Simulation summary

Calculations on orthorhombic CdGeAs2 (Amm2) (+2% biaxial strain in the (001) plane, other dimensions held) with DFT-PBE yield a mean nearest-neighbor separation of 2.545 Å, a shortest Ge–X distance (X in the first shell) of 2.485 Å and a d_max from Ge to its first coordination shell of 2.754 Å.

Calculations on tetragonal Y2Pd2Pb (P4/mbm) (+1% uniaxial strain along [001], other dimensions held) with DFT-r2SCAN yield a mean nearest-neighbor separation of 2.877 Å, a shortest Pd–X distance (X in the first shell) of 2.748 Å and a d_max from Pd to its first coordination shell of 3.078 Å.

With DFT-PBEsol, we obtain for cubic ReZn (Pm-3m) (on the lattice of MnZn) a mean nearest-neighbor separation of 2.543 Å and an average distance from the Re site to its 8 nearest neighbors of 2.543 Å.

Calculations on monoclinic Ta5HfC3Si3 (Cm) (-3% biaxial strain in the (001) plane, other dimensions held) with DFT-PBEsol yield a mean nearest-neighbor separation of 2.224 Å, a shortest Si–X distance (X in the first shell) of 2.353 Å and a d_max from Si to its first coordination shell of 3.039 Å.

With DFT-PBE, we obtain for trigonal Nb4CNS2 (P-3m1) (+1.2% shear strain between [1-100] and [0001]) a mean nearest-neighbor separation of 2.299 Å, a shortest S–X distance (X in the first shell) of 2.615 Å and a d_max from S to its first coordination shell of 2.645 Å.

With DFT-PBEsol, we obtain for orthorhombic Pd3Cu (Cmmm) (on the lattice of Ni3Cu) a mean nearest-neighbor separation of 2.456 Å and an average distance from the Pd site to its 12 nearest neighbors of 2.464 Å.

Calculations on a 2D sheet of MgPbO2 (+3% biaxial strain in its plane) with DFT-PBEsol yield a mean nearest-neighbor separation of 2.127 Å, a vertical distance between the top and bottom atoms of 1.446 Å, a shortest O–X distance (X in the first shell) of 2.058 Å and a d_max from O to its first coordination shell of 2.058 Å.

Calculations on cubic K2ReBr6 (+2.4% biaxial strain in the (001) plane, other dimensions held) with DFT-r2SCAN (remark: not the ground state) yield a mean nearest-neighbor separation of 2.796 Å, a shortest Br–X distance (X in the first shell) of 2.522 Å and a d_max from Br to its first coordination shell of 2.528 Å.

Calculations on tetragonal CoNiSi4 (P4/mmm) (-2.4% uniaxial strain along [100], other dimensions held) with DFT-PBEsol yield a mean nearest-neighbor separation of 2.280 Å, a shortest Co–X distance (X in the first shell) of 2.269 Å and a d_max from Co to its first coordination shell of 2.287 Å.

Calculations on orthorhombic Pt5NiSi3 (Amm2) (-3% biaxial strain in the (001) plane, other dimensions held) with DFT-PBEsol yield a mean nearest-neighbor separation of 2.363 Å, a shortest Si–X distance (X in the first shell) of 2.298 Å and a d_max from Si to its first coordination shell of 2.614 Å.

With DFT-PBE, we obtain for orthorhombic GeSc2Se2Te2 (Imm2) (-3% uniaxial strain along [001], other dimensions held) a mean nearest-neighbor separation of 2.690 Å, a shortest Te–X distance (X in the first shell) of 2.805 Å and a d_max from Te to its first coordination shell of 2.992 Å.

With DFT-PBEsol, we obtain for orthorhombic CdCuZnTe3 (Imm2) (+1% uniaxial strain along [010], other dimensions held) a mean nearest-neighbor separation of 2.615 Å, a shortest Cd–X distance (X in the first shell) of 2.792 Å and a d_max from Cd to its first coordination shell of 2.800 Å.

Calculations on trigonal VZrS2Se2 (P-3m1) (+3% biaxial strain in the (0001) plane, other dimensions held) with PBE+D3(BJ) yield a mean nearest-neighbor separation of 2.551 Å, a shortest V–X distance (X in the first shell) of 2.437 Å and a d_max from V to its first coordination shell of 2.437 Å.

Calculations on MoWO6 (P4mm) (-2.4% biaxial strain in the (001) plane, other dimensions held) with DFT-PBE yield a mean nearest-neighbor separation of 1.801 Å, a shortest W–X distance (X in the first shell) of 1.754 Å and a d_max from W to its first coordination shell of 1.881 Å.

Calculations on cubic Rb4TiSe4 (P-43m) (on the lattice of Cs4TiSe4) with DFT-PBEsol yield a mean nearest-neighbor separation of 2.872 Å and an average distance from the Rb site to its 10 nearest neighbors of 3.844 Å.

Calculations on cubic ZrC12 (Fm-3m) (on the lattice of ZrB12) with DFT-PBEsol yield a mean nearest-neighbor separation of 1.564 Å and an average distance from the C site to its 5 nearest neighbors of 1.791 Å.

Calculations on a 2D sheet of ZrS2 with DFT-PBE yield a mean nearest-neighbor separation of 2.571 Å, a vertical distance between the top and bottom atoms of 2.897 Å, a unit-cell edge length a of 3.679 Å and an average distance from the Zr site to its 6 nearest neighbors of 2.571 Å.

Calculations on ScInGa2O6 (P-3m1) (+1.5% shear strain between [0001] and [1-100]) with DFT-PBE yield a mean nearest-neighbor separation of 2.003 Å, a shortest O–X distance (X in the first shell) of 1.933 Å and a d_max from O to its first coordination shell of 2.224 Å.

With DFT-PBEsol, we obtain for rhombohedral CdZnGe2O6 (R3) (on the lattice of CdZnHf2O6) a mean nearest-neighbor separation of 1.987 Å and an average distance from the Ge site to its 6 nearest neighbors of 1.996 Å.

Calculations on Fe2Co3PdNi2 (Pmm2) (+3.6% shear strain between [001] and [010]) with DFT-PBE yield a mean nearest-neighbor separation of 2.474 Å, a shortest Co–X distance (X in the first shell) of 2.440 Å and a d_max from Co to its first coordination shell of 2.669 Å.

With DFT-PBEsol, we obtain for rhombohedral LaYAl2O6 (R32) (+2.4% biaxial strain in the (0001) plane, other dimensions held) a mean nearest-neighbor separation of 2.017 Å, a shortest Al–X distance (X in the first shell) of 1.921 Å and a d_max from Al to its first coordination shell of 1.948 Å.

Calculations on InC (Fm-3m) (on the lattice of InN) with DFT-r2SCAN yield a mean nearest-neighbor separation of 2.331 Å and an average distance from the C site to its 6 nearest neighbors of 2.331 Å.

Calculations on a 2D sheet of MoO3 (-1% biaxial strain in its plane) with DFT-r2SCAN yield a mean nearest-neighbor separation of 1.756 Å, a vertical distance between the top and bottom atoms of 6.359 Å, a shortest O–X distance (X in the first shell) of 1.670 Å and a d_max from O to its first coordination shell of 1.925 Å.

With rev-vdW-DF2, we obtain for MnPS3 (C2/m) (+2.4% biaxial strain in the (001) plane, other dimensions held) a mean nearest-neighbor separation of 2.166 Å, a shortest P–X distance (X in the first shell) of 2.055 Å and a d_max from P to its first coordination shell of 2.202 Å.

With DFT-PBEsol, we obtain for a 2D sheet of ordered Hf0.5Ti0.5S3 (-2% biaxial strain in its plane) a mean nearest-neighbor separation of 2.293 Å, a vertical distance between the top and bottom atoms of 5.826 Å, a shortest Ti–X distance (X in the first shell) of 2.470 Å and a d_max from Ti to its first coordination shell of 2.587 Å.

With DFT-PBE, we obtain for LaSnScTiO6 (F-43m) (on the lattice of LaSnAlTiO6) a mean nearest-neighbor separation of 2.070 Å and an average distance from the Sc site to its 6 nearest neighbors of 1.987 Å.

Calculations on monoclinic CoNi3Ge4 (Pm) (-3% uniaxial strain along [001], other dimensions held) with DFT-PBEsol yield a mean nearest-neighbor separation of 2.303 Å, a shortest Ni–X distance (X in the first shell) of 2.295 Å and a d_max from Ni to its first coordination shell of 2.759 Å.

Calculations on hexagonal SrPbSn (P63/mmc) (on the lattice of SrGaSn) with DFT-PBEsol yield a mean nearest-neighbor separation of 2.964 Å and an average distance from the Pb site to its 7 nearest neighbors of 3.106 Å.

Calculations on CdZn2O3 (Cmc21) (on the lattice of MgZn2O3) with DFT-PBE yield a mean nearest-neighbor separation of 1.961 Å and an average distance from the Cd site to its 4 nearest neighbors of 2.152 Å.

With DFT (LDA), we obtain for 24R-SiC (R3m) (+3.6% shear strain between [0001] and [1-100]) a mean nearest-neighbor separation of 1.870 Å, a shortest Si–X distance (X in the first shell) of 1.867 Å and a d_max from Si to its first coordination shell of 1.893 Å.

Calculations on alpha-CsSnI3 (+2.4% uniaxial strain along [111], other dimensions held) with DFT-r2SCAN yield a mean nearest-neighbor separation of 3.400 Å, a shortest Cs–X distance (X in the first shell) of 4.414 Å and a d_max from Cs to its first coordination shell of 4.485 Å.

With DFT-PBEsol, we obtain for rhombohedral Bi2RuFeO6 (R3) (+6.75% shear strain between [1-100] and [0001]) a mean nearest-neighbor separation of 2.058 Å, a shortest Fe–X distance (X in the first shell) of 1.942 Å and a d_max from Fe to its first coordination shell of 2.231 Å.